First-principles data

crystal & space group & system & method & remark & formation energy [eV] \\
\hline
La2PtZnGe2 & P-6m2 & neutral Pt-site vacancy, 24-atom supercell, elemental reference states & PET-OMAD-S (machine-learned potential) & - & 2.37 \\
Si3Ge2Sn & P3m1 & neutral Sn self-interstitial, 24-atom supercell, +1% in-plane biaxial strain, (0001)-oriented in the ordered crystal's frame, pure-element reservoirs & DFT-r2SCAN & doubtful: it includes the strain energy of another functional's geometry & 3.99 \\
ordered Mg0.5Cd0.5S0.75Se0.25 & Cmmm & neutral O interstitial, -1% biaxial strain in the (010) plane ({001} in the parent tetragonal cell), 32-atom supercell, referenced to the pure elements & DFT-PBE & - & -0.80 \\
MgAgAs-type YAuPb & - & neutral Y on the Pb site, 24-atom supercell, elemental reference states & LAK & - & 1.06 \\
ordered AlP0.4As0.6 & R3m & neutral As on the P site (site 1 of 2), 40-atom supercell, elemental reference states & DFT-r2SCAN & - & 0.21 \\
ordered In0.75Ga0.25Se0.75S0.25 & P3m1 & neutral Ga self-interstitial, 32-atom supercell, elemental reference states & DFT-r2SCAN & doubtful: it includes the strain energy of another functional's geometry & 1.62 \\
Zn3SeTe2 & Cmc21 & neutral Zn vacancy (site 1 of 3), 24-atom cell, from the pure elements & SevenNet-l3i5 (machine-learned potential) & - & 1.73 \\
β-GaAlO3 & C2/m & neutral O vacancy (next to 2 Al and 1 Ga), 30-atom cell, from the pure elements & revPBE & doubtful: it includes the strain energy of another functional's geometry & 5.39 \\
Li16Nb2N8O & R-3 & neutral N-site vacancy (site 1 of 2), 27-atom supercell, elemental reference states & DFT-PBEsol & doubtful: it includes the strain energy of another functional's geometry & 4.29 \\
ordered Ta0.25Nb0.75O2 & Cmmm & neutral O-site vacancy (site 2 of 3), 24-atom supercell, elemental reference states & SevenNet-l3i5 (machine-learned potential) & - & 4.82 \\
GeSi2N4 & P21/m & neutral Si-site vacancy (site 1 of 2), 28-atom supercell, elemental reference states & SevenNet-l3i5 (machine-learned potential) & - & 11.01 \\
Mo2CuNiAl8 & P4/mmm & neutral Ni-on-Mo antisite (next to 8 Al and 2 Cu), 24-atom cell, from the pure elements & PET-OMat-S (machine-learned potential) & - & 0.46 \\
Pu2C3-type lanthanum sesquicarbide & - & neutral C-site vacancy, 40-atom simulation cell, La-rich chemical potentials & PET-OMat-S (machine-learned potential) & - & 0.69 \\
MoPBr & - & neutral P vacancy in a sheet, 36-atom cell, from the pure elements & DFT-r2SCAN & - & 2.00 \\
L12 PtAu3 & Pm-3m & neutral Au vacancy, 32-atom cell, Pt-rich & DFT-r2SCAN & doubtful & 0.86 \\
Cu8O3S & P-42m & neutral Cu-site vacancy (next to 2 O), 24-atom supercell, elemental reference states & DFT-PBEsol & - & 0.59 \\